A (010)-oriented film of MoRuNi (thickness ≈ 8 Å, indices referred to the ordered cell) was studied in GGA-PBEsol, where its calculated band gap equals 0.00 eV.

Sb4SiSe8 in F-43m was studied in PBEsol+D3, where its volume equals 27.5 Å³ per atom.

A neutral Ga-on-Sc antisite (13-fold site) in Sc6NiGa2 in P-62m (27-atom cell, from the pure elements) was studied in r²SCAN, where its formation energy equals 0.47 eV.

Within r²SCAN+D3(BJ), HfTiVS4Te2 in Cm is found to have a formation energy of -1.23 eV per atom.